First-principles data

| compound | space group | system | theory | remark | result |
|---|---|---|---|---|---|
| sapphire (aluminum(III) oxide) | - | hafnium–vacancy defect pair (Hf_Al–Va_Al), charge -1, spin 1/2, about C1 symmetry, nucleus: O with 3 Al at 1.76 to 1.84 Å, 2.7 Å from the atom with the most spin | DD-PBE0 on HSE06 geometries | - | isotropic ¹⁷O hyperfine constant A_iso -4.26 MHz; ¹⁷O anisotropic hfi parameter (A∥ − a)/2 -3.60 MHz; ¹⁷O quadrupolar coupling constant C_Q 3.87 MHz; N↑ − N↓ in the atom's Voronoi cell 0.018 electrons |
| baddeleyite (zirconium(IV) oxide) | - | carbon–silicon defect pair (C_O–Si_Zr), charge +3, spin 1/2, on the O site with 3 Zr at a mean 2.09 Å, about C1 symmetry, nucleus: O with 1 C at 1.33 Å and 2 Zr at 2.13 to 2.35 Å, 1.33 Å from the atom with the most spin | PBEsol on HSE06 geometries | - | isotropic ¹⁷O hyperfine constant A_iso -9.11 MHz; ¹⁷O anisotropic hfi parameter (A∥ − a)/2 -20.2 MHz; ¹⁷O quadrupolar coupling constant C_Q -6.71 MHz; N↑ − N↓ in the atom's Voronoi cell 0.127 electrons |
| monoclinic hafnium(IV) oxide | - | magnesium–copper defect pair (Mg_Hf–Cu_i), charge 0, spin 1/2, about C1 symmetry, nucleus: O with 1 Cu at 1.91 Å, 2 Hf at 2.07 to 2.16 Å and 1 Mg at 2.14 Å, 1.91 Å from the atom with the most spin | r2SCAN on HSE06 geometries | in a test radical the isotropic part was over 25% off the all-electron value | isotropic ¹⁷O hyperfine constant A_iso -46.9 MHz; ¹⁷O anisotropic hfi parameter (A∥ − a)/2 -17.1 MHz |
| monoclinic gallium sesquioxide | - | fluorine–lithium defect pair (F_O–Li_Ga), charge +2, spin 3/2, on the Ga site with 4 O at a mean 1.84 Å and the O site with 4 Ga at a mean 2.01 Å, about Cs symmetry, nucleus: O with 3 Ga at 1.86 to 1.97 Å, 4.91 Å from the atom with the most spin, mean of 2 alike | HSE06 | the ground state is unsure | isotropic ¹⁷O hyperfine constant A_iso -12.7 MHz; ¹⁷O anisotropic hfi parameter (A∥ − a)/2 -8.01 MHz; ¹⁷O quadrupolar coupling constant C_Q 3.35 MHz; quadrupolar asymmetry parameter η_Q 0.14; N↑ − N↓ in the atom's Voronoi cell 0.136 electrons; net s-electron spin within the atom's projector augmented-wave sphere 0.005 electrons |
| HfZrO4 | Pc | F on O's site next to La on Zr's site, polar orthorhombic phase, Hf and Zr in alternate (001) planes, charge -1, spin 1/2, on the O site with 1 Hf and 2 Zr at a mean 2.11 Å, about C1 symmetry, nucleus: O with 2 Zr at 2.01 to 2.21 Å and 1 Hf at 2.08 Å, 2.21 Å from the atom with the most spin | r2SCAN on HSE06 geometries | this charge is never the stable one; in a test radical the isotropic part was over 25% off the all-electron value | isotropic ¹⁷O hyperfine constant A_iso -8.02 MHz; ¹⁷O anisotropic hfi parameter (A∥ − a)/2 -3.17 MHz |